1. RbAuS2 (Cmcm), (100) surface, 11.4 Å film: PET-OMAD-S (machine-learned potential) surface energy 0.2 J/m²
2. intermetallic SrRhZn(100) slab (P4/nmm), 9.0-Å-thick slab: HSE03 (remark: doubtful: it includes the strain energy of another functional's geometry) surface energy 0.8 J/m²
3. Nb₃N₂ (niobium nitride) (R3̄c), (101̄1) surface plane, 4.3-Å-thick slab: DFT-r2SCAN surface energy 2.4 J/m²
4. Mg2Zn3Te5 (I-4m2), (100) surface, 4.4 Å film: DFT-r2SCAN surface energy 0.3 J/m²